Simulation summary

Crystal, Space group, Case, Method, Result
orthorhombic ScRhPb, Pnma, -, LDA, "near-Fermi-level density of states (DOS, window half-width ≈ 0.4 eV) 0.557 states/eV per atom"
hexagonal SbCl5, P63/mmc, pressure: 1 GPa, HSE06+D3, (V − V0)/V0 -10.43 %
tetragonal Co5Al4Ge, P4/mmm, -, HISS, net magnetization 0.37 Bohr magnetons per atom
orthorhombic WIrCo2, Cmcm, -, PET-OMat-S (machine-learned potential), shear modulus (VRH average) 147.1 GPa; Young's modulus (Voigt–Reuss–Hill average) 374.4 GPa; Poisson's ratio (Voigt–Reuss–Hill average) 0.273; aggregate compressional wave velocity VP 5.397 km s⁻¹; transverse wave speed cT in a polycrystalline solid 3.018 km s⁻¹; Debye temperature derived from elastic moduli 428.8 K